Calculated properties

Calculations on dissociative ionization of gas-phase ZrF$_4$(NH$_3$) by electron impact to give ZrF$_3$(NH$_3$)⁺ + F + 2e⁻ with CCSD(T)//ωB97X-D3(BJ) (remark: not checked against measurements) yield a thermochemical threshold energy at 0 K of 12.82 eV. Calculations on the gas-phase electron-impact dissociative ionization ScCl$_2$(NiPr$_2$) + e⁻ → NiPr$_2$⁺ (rearranged) + ScCl$_2$ + 2e⁻ with r2SCAN-D4//ωB97X-D3(BJ) (remark: not checked against measurements) yield a thermochemical threshold energy at 0 K of 8.66 eV. With r2SCAN-D4//ωB97X-D3(BJ), we obtain for the gas-phase dissociative electron attachment e⁻ + YCl3(NMe3) → YCl3⁻ + NMe3 (remark: not checked against measurements) a thermochemical threshold energy at 0 K of 0.11 eV. Calculations on the gas-phase dissociative electron attachment e⁻ + Si(nBu)Cl3 → Si(nBu)Cl2⁻ + Cl with CCSD(T)//ωB97X-D3(BJ) (remark: not checked against measurements) yield a thermochemical threshold energy at 0 K of 2.55 eV. Calculations on the gas-phase dissociative ionization e⁻ + Mo(CO)5(NMe3) → Mo(CO)4(NMe3)⁺ (rearranged) + CO + 2 e⁻ with ωB97M-V//ωB97X-D3(BJ) (remark: not checked against measurements; far from the other functionals) yield a thermochemical threshold energy at 0 K of 8.24 eV. Calculations on the gas-phase EI fragmentation pathway NbCl$_5$(NH$_3$) + e⁻ → [NbCl$_5$]⁺ + NH$_3$ + 2e⁻ with CCSD(T)//ωB97X-D3(BJ) (remark: not checked against measurements) yield a thermochemical threshold energy at 0 K of 11.33 eV. Calculations on the gas-phase dissociative ionization e⁻ + MnCp(CO)2(PH3) → MnCp(CO)(PH3)⁺ + CO + 2 e⁻ with B2GP-PLYP-D3(BJ)//ωB97X-D3(BJ) (remark: not checked against measurements; a ground state's spin is unsure) yield a thermochemical threshold energy at 0 K of 9.31 eV. Calculations on the gas-phase electron-impact dissociative ionization YCl$_2$(NiPr$_2$) + e⁻ → NiPr$_2$⁺ (rearranged) + YCl$_2$ + 2e⁻ with PBE0-D3(BJ)//ωB97X-D3(BJ) (remark: not checked against measurements) yield a thermochemical threshold energy at 0 K of 8.45 eV. Calculations on the gas-phase dissociative electron attachment e⁻ + TiCl4(NH3) → TiCl4⁻ + NH3 with CCSD(T)//ωB97X-D3(BJ) (remark: not checked against measurements; some of this molecule's thresholds have a large triples correction) yield a thermochemical threshold energy at 0 K of -2.07 eV. Calculations on dissociative ionization of gas-phase WCl$_5$(NiPr$_2$) by electron impact to give WCl$_4$(NiPr$_2$)⁺ + Cl + 2e⁻ with r2SCAN-D4//ωB97X-D3(BJ) (remark: not checked against measurements) yield a thermochemical threshold energy at 0 K of 9.42 eV. With ωB97M-V//ωB97X-D3(BJ), we obtain for the gas-phase ion-pair formation e⁻ + MgCp(OSiMe3) → Mg(OSiMe3)⁺ (rearranged) + Cp⁻ + e⁻ (remark: not checked against measurements) a thermochemical threshold energy at 0 K of 8.77 eV. Calculations on the gas-phase dissociative ionization e⁻ + MeSH → SMe⁺ (rearranged) + H + 2 e⁻ (parent molecule: methanethiol) with r2SCAN-D4//ωB97X-D3(BJ) (remark: not checked against measurements) yield a thermochemical threshold energy at 0 K of 11.53 eV.